## hexagonal SrPd₅ (0001) grown on tetragonal W₂B (211)
r2SCAN+rVV10 results
work of separation per unit area: 4.57 J/m²
shortest distance across the interface: 2.10 Å
ΔΦ (SrPd₅ relative to W₂B): 0.201 eV

## cubic FeS₂ (100)/cubic PbTiO₃ (100) heterojunction
r2SCAN+rVV10 with HSE06 band edges results
ΔEv (FeS₂ relative to PbTiO₃): -0.653 eV
ΔEc (FeS₂ relative to PbTiO₃): -1.12 eV

## Ge (001)/Cr interface
r2SCAN with HSE06 band edges results
Ec − EF at the interface: 0.696 eV
EF − Ev at the interface: -0.0435 eV

## rhombohedral CuInO₂ (112̄0)/tetragonal BaTiO₃ (110) heterojunction
r2SCAN+rVV10 with HSE06 band edges results
ΔEv (CuInO₂ relative to BaTiO₃): 2.18 eV
ΔEc (CuInO₂ relative to BaTiO₃): 0.586 eV

## Cu (111)/ZrSe₂ monolayer junction
r2SCAN+rVV10 with HSE06 band edges results
remark: this method failed a lab check: a barrier's change between two contacts, against spectra
Ec − EF at the interface: 0.222 eV
EF − Ev at the interface: 0.820 eV

## cubic TbNiSb (100)/cubic MnO (100) heterojunction
r2SCAN+rVV10 with HSE06 band edges results
remark: 4f levels left out
ΔEv (TbNiSb relative to MnO): 1.55 eV
ΔEc (TbNiSb relative to MnO): -1.02 eV

## I41/amd Sn(110) on C2/m CuAl(10-1), fit 2
r2SCAN+rVV10 results
work of separation per unit area: 1.79 J/m²
shortest distance across the interface: 2.66 Å
ΔΦ (Sn relative to CuAl): 0.0225 eV

## rhombohedral KLaO₂ (0001) grown on orthorhombic Cu₂MgSiS₄ (010)
r2SCAN+rVV10 results
work of separation per unit area: 0.213 J/m²
shortest distance across the interface: 3.40 Å
dipole potential step across the interface: -1.43 eV

## orthorhombic PbBi₂S₄ (001) grown on cubic InP (110)
r2SCAN+rVV10 results
work of separation per unit area: 0.803 J/m²
shortest distance across the interface: 2.10 Å
dipole potential step across the interface: 0.396 eV

## SnSe₂/ZrS₂ bilayer
HSE06 with r2SCAN's spin-orbit shift results
calculated bandgap of ZrS₂: 1.98 eV
calculated bandgap of SnSe₂: 1.45 eV

## Pm-3m RuAl(110) on Pnma AlO2H(100), fit 2
r2SCAN+rVV10 with HSE06 band edges results
remark: this method failed a lab check: a barrier's change between two metals on one substrate
Ec − EF at the interface: 3.36 eV
EF − Ev at the interface: 4.49 eV

## β-(InₓGa₁₋ₓ)₂O₃ (x = 0.25)/β-Ga₂O₃ heterojunction on β-Al₀.₂₅In₀.₂₅Ga₁.₅O₃(001)
a dielectric-dependent hybrid + SOC results
remark: this method failed a lab check: barrier for holes
ΔEv (β-In₀.₅Ga₁.₅O₃ relative to β-Ga₂O₃): 0.0454 eV

## In0.4375Ga0.5625Sb/In0.5Al0.5As0.3125Sb0.6875 on In0.375Al0.625Sb(001)
HSE06 + SOC results
ΔEc (In₀.₅Al₀.₅As₀.₃₁₂₅Sb₀.₆₈₇₅ relative to In₀.₄₃₇₅Ga₀.₅₆₂₅Sb): 0.251 eV
ΔEv (In₀.₄₃₇₅Ga₀.₅₆₂₅Sb relative to In₀.₅Al₀.₅As₀.₃₁₂₅Sb₀.₆₈₇₅): 0.286 eV
calculated bandgap of In₀.₄₃₇₅Ga₀.₅₆₂₅Sb: 0.227 eV
calculated bandgap of In₀.₅Al₀.₅As₀.₃₁₂₅Sb₀.₆₈₇₅: 0.764 eV

## tetragonal LaCuOS (001)/cubic CdSe (100) heterojunction
r2SCAN+rVV10 with HSE06 band edges results
ΔEv (LaCuOS relative to CdSe): 0.764 eV
ΔEc (LaCuOS relative to CdSe): 2.23 eV

## hexagonal ScB₂ (101̄1) grown on monoclinic ZnWO₄ (010)
r2SCAN+rVV10 results
remark: this method failed a lab check: work of separation
work of separation per unit area: 1.58 J/m²

## BaMg₅Sn₂ (Immm)
r2SCAN meta-GGA results
mass per unit volume: 3.77 g cm⁻³
E_hull (compound itself excluded from the hull): 23 meV/atom
atomization energy per atom: 2.47 eV per atom
total DOS at the Fermi energy: 0.23 per eV per atom

## tetragonal Ba₂ZnN₂ (001)/cubic BaSnO₃ (100) heterojunction, fit 2
r2SCAN+rVV10 with HSE06 band edges results
ΔEv (Ba₂ZnN₂ relative to BaSnO₃): 2.39 eV
ΔEc (Ba₂ZnN₂ relative to BaSnO₃): 0.988 eV

## tetragonal RbAgO (101)/monoclinic Ta₂O₅ (100) heterojunction
r2SCAN+rVV10 with HSE06 band edges results
ΔEv (RbAgO relative to Ta₂O₅): 3.66 eV
ΔEc (RbAgO relative to Ta₂O₅): 1.85 eV

## Pbam PbZrO3(100) on F-43m BeS(110)
r2SCAN+rVV10 results
work of separation per unit area: 0.681 J/m²
shortest distance across the interface: 1.52 Å
dipole potential step across the interface: -1.19 eV

## cubic HoRh (110) grown on tetragonal Co₂B (101)
r2SCAN+rVV10 results
work of separation per unit area: 3.68 J/m²
shortest distance across the interface: 2.30 Å
ΔΦ (HoRh relative to Co₂B): -0.696 eV

## cubic ScPt₃ (100) grown on orthorhombic Bi₂GeO₅ (110), fit 3
r2SCAN+rVV10 results
remark: this method failed a lab check: work of separation
work of separation per unit area: 2.10 J/m²

## ScOBr/In2Se3-tet bilayer
HSE06 with r2SCAN's spin-orbit shift results
calculated bandgap of In₂Se₃-tet: 1.50 eV
calculated bandgap of ScOBr: 4.83 eV

## film of Rh (111) on polar orthorhombic hafnia-structured ZrO₂ (100)
r2SCAN+rVV10 results
remark: this method failed a lab check: a work of adhesion's change between two substrates
interface separation energy: 1.49 J/m²
metal–substrate work of adhesion Wa (not exceeding 2σ_metal): 1.49 J/m²
Young's contact angle: 116 degrees

## orthorhombic YScO₃ (110) grown on rhombohedral Sb₂Te₃ (0001)
r2SCAN+rVV10 results
work of separation per unit area: 0.351 J/m²
shortest distance across the interface: 3.08 Å
dipole potential step across the interface: -0.230 eV

## hexagonal Hf (0001) grown on orthorhombic PtGe₂ (110)
r2SCAN+rVV10 results
work of separation per unit area: 3.32 J/m²
shortest distance across the interface: 2.63 Å
ΔΦ (Hf relative to PtGe₂): 0.106 eV

## (111)-oriented Ca₆TiO₈ surface (Fm3̄m)
r2SCAN meta-GGA results
surface energy: 1.6 J/m²

## cubic YMg (110) grown on cubic GaP (110)
r2SCAN+rVV10 results
remark: this method failed a lab check: work of separation
work of separation per unit area: 2.46 J/m²

## cubic AlP (111)B grown on cubic Na₂O (111), fit 3
r2SCAN+rVV10 results
work of separation per unit area: 1.57 J/m²
shortest distance across the interface: 1.70 Å
dipole potential step across the interface: 2.03 eV

## P63mc GaN(10-10) on P42/nmc ZrO2(101), fit 2
r2SCAN+rVV10 results
work of separation per unit area: 1.43 J/m²
shortest distance across the interface: 1.86 Å
dipole potential step across the interface: 0.359 eV

## tetragonal Ba₄Sb₂O (001) grown on cubic Si (100), fit 4
r2SCAN+rVV10 results
shortest distance across the interface: 2.71 Å
dipole potential step across the interface: -1.64 eV

## GaSb/In₀.₁₈₇₅Ga₀.₈₁₂₅As₀.₄₃₇₅Sb₀.₅₆₂₅ heterojunction on GaSb(001)
HSE06 + SOC results
ΔEc (In₀.₁₈₇₅Ga₀.₈₁₂₅As₀.₄₃₇₅Sb₀.₅₆₂₅ relative to GaSb): -0.443 eV
ΔEv (GaSb relative to In₀.₁₈₇₅Ga₀.₈₁₂₅As₀.₄₃₇₅Sb₀.₅₆₂₅): 0.0932 eV
calculated bandgap of GaSb: 0.589 eV
calculated bandgap of In₀.₁₈₇₅Ga₀.₈₁₂₅As₀.₄₃₇₅Sb₀.₅₆₂₅: 0.240 eV

## hexagonal YB₂ (101̄1) grown on hexagonal WS₂ (0001)
r2SCAN+rVV10 results
remark: this method failed a lab check: work of separation
work of separation per unit area: 0.780 J/m²